cubic ScP (scandium phosphide) (space group Fm-3m)
functional: PET-OMat-S (machine-learned potential)
G$_{Hill}$: 59.37 GPa
Young's modulus E in the Hill approximation: 146.4 GPa
elastic constant C$_{11}$: 207.6 GPa
elastic constant C$_{12}$: 33.13 GPa
elastic constant C$_{44}$: 45.69 GPa

InCuGa2O4 (space group P-6m2)
functional: GGA-PBEsol
G$_{Hill}$: 67.66 GPa
Young's modulus E in the Hill approximation: 177.0 GPa
elastic constant C$_{11}$: 251.5 GPa
elastic constant C$_{12}$: 87.98 GPa
elastic constant C$_{13}$: 77.58 GPa
elastic constant C$_{33}$: 427.1 GPa

trigonal WZrS$_3$Se (space group P3m1)
functional: GFN1-xTB (tight binding)
remark: doubtful: it relaxed to a cell whose proportions differ from the given one's by over 8%
G$_{Hill}$: 22.87 GPa
Young's modulus E in the Hill approximation: 60.30 GPa
elastic constant C$_{11}$: 140.0 GPa
elastic constant C$_{12}$: 53.15 GPa
elastic constant C$_{13}$: 17.39 GPa

rhombohedral GeNb$_2$O$_6$ (space group R3)
functional: MACE-MPA-0 (machine-learned potential)
G$_{Hill}$: 32.71 GPa
Young's modulus E in the Hill approximation: 81.58 GPa
elastic constant C$_{11}$: 131.4 GPa
elastic constant C$_{12}$: 69.38 GPa
elastic constant C$_{13}$: 8.33 GPa
elastic constant C$_{33}$: 83.78 GPa